Simulation summary

crystal  space group  system  theory  result
indium monoselenide (InSe)  -  2D sheet, under an in-plane biaxial strain of +1.5%  HSE06@PBE  electron affinity (EA) 4.2 eV
rhombohedral YSc2GaN4  R3m  -  DFT (r2SCAN)  volume 12 Å³ per atom